First-principles data

## CaZrO3 [R3c]
PBEsol results
formation energy: -3.4 eV/atom
lab value: CaZrO3 (Pnma): formation enthalpy -1766.9 kJ/mol (298 K)

## CaRhSn [P4/nmm]
MACE-MPA-0 (machine-learned potential) results
formation energy: -0.7 eV/atom

## SrCaAu2As2 [Imm2]
r2SCAN results
formation energy: -1.0 eV/atom

## Hf2Nb3V3S12 [P1]
r2SCAN results
formation energy: -1.2 eV/atom

## RbScGeBr2Cl4 [C2, No. 5]
vdW-DF-cx results
formation energy: -1.9 eV/atom

## La2Pt2O3N [Fmmm, No. 69]
r2SCAN+rVV10 results
formation energy: -1.7 eV/atom

## CsInBiH [P3m1, No. 156]
HSE06 results
formation energy: -0.3 eV/atom

## SrBaNI [P63mc]
PBEsol results
formation energy: -1.2 eV/atom

## Mg4SnSiO8 [P3m1, No. 156]
PBEsol results
formation energy: -2.5 eV/atom

## ZrSnPtS4Se2 [Cm]
r2SCAN+rVV10 results
formation energy: -0.9 eV/atom

## BaPtGa [P63/mmc]
r2SCAN results
formation energy: -0.8 eV/atom

## Sr2SnPbSi [Pm, No. 6]
r2SCAN+SOC results
formation energy: -0.5 eV/atom

## Ca2HgF6 [Immm, No. 71]
PET-MAD-S 1.6 (machine-learned potential) results
formation energy: -3.4 eV/atom

## Zn2C [P63/mmc, No. 194]
PBEsol results
formation energy: 1.0 eV/atom

## Mg2Ni [I4/mcm, No. 140]
r2SCAN results
formation energy: -0.1 eV/atom
lab value: Mg2Ni (hexagonal, P6222): formation enthalpy -12.4 kcal/mol (298 K)

## MgZnSeTe [Cc, No. 9]
PBEsol results
formation energy: -0.8 eV/atom